1. NbC (niobium monocarbide) (Fm-3m, cubic), under [110] uniaxial tensile stress: DFT-r2SCAN (remark: past the first instability in r2SCAN) strain energy at 25% tensile strain 597.2 meV per atom, strain energy at 27.5% tensile strain 680.8 meV per atom, strain energy at 30% tensile strain 766.9 meV per atom, strain energy at 32.5% tensile strain 854.9 meV per atom, strain energy at 35% tensile strain 944.3 meV per atom, strain energy at 37.5% tensile strain 1034.6 meV per atom
2. Pd2Si (P-62m), Fe2P-type structure, in shear on (0001) along [-12-10], other stresses relaxed: DFT-r2SCAN deformation energy (1.4% strain in shear) 0.9 meV per atom, deformation energy (3.5% strain in shear) 5.6 meV per atom, deformation energy (7% strain in shear) 21.8 meV per atom, deformation energy (10.5% strain in shear) 46.3 meV per atom, deformation energy (12.2% strain in shear) 60.5 meV per atom, deformation energy (14% strain in shear) 75.4 meV per atom
3. CdTe (F-43m), in compression along [111], other stresses relaxed: DFT-r2SCAN energy increase ΔE over the unstrained state at 24% compressive strain 295.2 meV per atom
4. TaAl3 (tantalum trialuminide) (I4/mmm, tetragonal), D0₂₂, ideal tension in [111], relaxed transverse and shear stresses: DFT-r2SCAN (remark: past the first instability in r2SCAN) strain energy at 15% tensile strain 205.2 meV per atom, strain energy at 17.5% tensile strain 256.8 meV per atom, strain energy at 20% tensile strain 308.4 meV per atom, strain energy at 22.5% tensile strain 360.4 meV per atom, strain energy at 25% tensile strain 412.6 meV per atom, strain energy at 27.5% tensile strain 464.0 meV per atom
5. ZnSe (zinc selenide) (F-43m, cubic), under [110] uniaxial tensile stress: DFT-r2SCAN strain energy at 15% tensile strain 97.7 meV per atom, strain energy at 17.5% tensile strain 125.4 meV per atom, strain energy at 20% tensile strain 154.0 meV per atom, strain energy at 22.5% tensile strain 183.2 meV per atom, strain energy at 25% tensile strain 212.2 meV per atom, strain energy at 27.5% tensile strain 240.8 meV per atom
6. TiO2 (P42/mnm), rutile-type structure, in tension along [100], other stresses relaxed: DFT-r2SCAN (remark: past the first instability in r2SCAN) strain energy at 17.5% tensile strain 152.8 meV per atom, strain energy at 20% tensile strain 194.8 meV per atom, strain energy at 22.5% tensile strain 239.3 meV per atom, strain energy at 25% tensile strain 285.4 meV per atom, strain energy at 27.5% tensile strain 332.4 meV per atom, strain energy at 30% tensile strain 379.3 meV per atom
7. Co (cobalt) (Fm-3m, cubic), under [100] uniaxial tensile stress: DFT-PBEsol (remark: past the first instability in PBEsol) strain energy at 15% tensile strain 135.4 meV per atom, strain energy at 17.5% tensile strain 181.5 meV per atom, strain energy at 20% tensile strain 231.9 meV per atom, strain energy at 22.5% tensile strain 285.8 meV per atom, strain energy at 25% tensile strain 342.4 meV per atom, strain energy at 27.5% tensile strain 400.0 meV per atom
8. BAs (boron arsenide) (F-43m, cubic), under (110)[001] shear, all other stress components relaxed: DFT-r2SCAN deformation energy (1.4% strain in shear) 1.3 meV per atom, deformation energy (3.5% strain in shear) 8.2 meV per atom, deformation energy (7% strain in shear) 32.7 meV per atom, deformation energy (10.5% strain in shear) 73.2 meV per atom, deformation energy (14% strain in shear) 129.1 meV per atom, deformation energy (17.5% strain in shear) 199.4 meV per atom